The band of the Si-O stretch of OH bonded to Si (mixed with the motion of the slab's own bonds; the 2nd highest in wavenumber of 3 such; one mode per cell) at the reacting site after the step O-H* + Si(nPr)(OMe)3 → O-Si(nPr)(OMe)2* + MeOH on α-cristobalite SiO2(101) slab bearing 4.9 single silanols (≡Si-OH) per square nanometer of surface (in-plane cell area of 1.6 nm²) was studied in PBEsol (remark: not checked against measurements; the product may have lower forms), where its surface-normal component of the infrared intensity per cell equals 160 km/mol.

Within rev-vdW-DF2, the band of the O-H stretch of OH bonded to Si (one mode per cell) at the reacting site before the step O-H* + SiMe3(NMe2) → O-SiMe3* + HNMe2 on (2×1)-reconstructed Si(100) surface with each dimer capped by one OH and one H and all OH on the same side of the row (in-plane cell area of 1.2 nm²) (remark: not checked against measurements) is found to have a surface-normal component of the infrared intensity per cell of 17 km/mol.

Within PBEsol, the band of the bend of OH bonded to two Hf (the 2nd highest in wavenumber of 5 such; 2 modes per cell) on OH-terminated amorphous HfO2 (6.7 OH nm⁻²) (in-plane cell area of 1.2 nm²) (remark: not checked against measurements; one small patch, and a learned potential made the glass; rough, from few k-points) is found to have an I_IR per cell (in-plane, x + y) of 330 km/mol.

Within PBEsol, the band of the bend of NH bonded to two Si (the 2nd highest in wavenumber of 4 such; one mode per cell) at the reacting site after the step N-H* + Si(nPr)Cl3 → N-Si(nPr)Cl2* + HCl on β-Si3N4(0001) covered with NH2 (6.0 nm⁻²) and NH (6.0 nm⁻²) (in-plane cell area of 1.5 nm²) (remark: not checked against measurements; the product may have lower forms) is found to have a surface-normal component of the infrared intensity per cell of 0.1 km/mol.

Within r²SCAN+rVV10, the band of the antisymmetric N-H stretch of weakly hydrogen-bonded NH2 bonded to Al (6 modes per cell) at the reacting site before the step N-H* + MoO2Cl2 → N-MoO2Cl* + HCl on NH2/H-terminated AlN(10-10) (one NH2 on each surface Al, one H on each surface N) (in-plane cell area of 0.9 nm²) (remark: not checked against measurements) is found to have a surface-normal component of the infrared intensity per cell of 2.0 km/mol.

The band of the O-C stretch of CH3 bonded to O (the lower in wavenumber of 2 such; 2 modes per cell) at the reacting site after the step O-H* + Hf(OMe)4 → O-Hf(OMe)3* + MeOH on hydroxylated (0001) surface of α-Al2O3 at a bridging OH coverage of 15.3 nm⁻² (in-plane cell area of 1.4 nm²) was studied in r²SCAN+rVV10 (remark: not checked against measurements; the product may have lower forms), where its surface-normal component of the infrared intensity per cell equals 68 km/mol.

Within r²SCAN+rVV10, the band of the O-H stretch of OH bonded to Zn (4 modes per cell) on hydroxylated wurtzite ZnO(10-10), with 3.0 terminal OH, 3.0 bridging OH and 3.0 H2O per nm² (1.3 nm² cell) (remark: not checked against measurements) is found to have a surface-normal component of the infrared intensity per cell of 44 km/mol.

Within PBEsol, the band of the bend of GeH bonded to three Ge (8 modes per cell) on (2×1)-reconstructed Ge(100) surface with each dimer capped by one OH and one H and all OH on the same side of the row (in-plane cell area of 1.3 nm²) (remark: not checked against measurements) is found to have a surface-normal component of the infrared intensity per cell of 2.9 km/mol.